Q: What does ωB97M-V//ωB97X-D3(BJ) give for gaseous SnMe3(CH2Ph) (name: (benzyl)trimethyltin)?
A: The C 2p component of the MO emptied upon vertical ionization is 88 %, the Sn 5p component of the MO emptied upon vertical ionization is 6 % and the √⟨r²⟩ of the orbital emptied upon vertical ionization is 2.4 angstrom.

Task: estimate the scalar-relativistic r2SCAN result for an isolated neutral He–Cl atom pair (interaction energy as a fraction of the bare internuclear repulsion, lowest state identified) (remark: not checked against measurements).
Answer: interatomic screening function at 0.25 Å separation 0.296, interatomic screening function at 0.3 Å separation 0.252, interatomic screening function at 0.35 Å separation 0.214, interatomic screening function at 0.4 Å separation 0.179, interatomic screening function at 0.45 Å separation 0.148 and interatomic screening function at 0.5 Å separation 0.122

Q: What does rev-vdW-DF2 give for Pt(MeCp)Me3 adsorbed on bare Ru(0001) (non-dissociative adsorption, θ = 0.99 nm⁻²) (remark: partly dissociated, with a bond stretched by over 18%; at best metastable, as a reacted form is lower in r2SCAN+rVV10)?
A: The shortest bond from adsorbate C to surface Ru is 2.20 angstrom.

Q: What does PBEsol ΔSCF on r2SCAN+rVV10 geometries give for a C atom (in C5H9O2; bonded to 2 O and C) of reacted tBuCOOH (split into C5H9O2 (on Ti) and H (on Ti)) on clean (100)-oriented TiN surface (0.86 nm⁻² coverage) (remark: its lab check passed, but had no case like this; other products may be lower)?
A: The binding energy of the C 1s photoemission line (zero at the Fermi level, calibrated using one measured line) is 287.36 eV.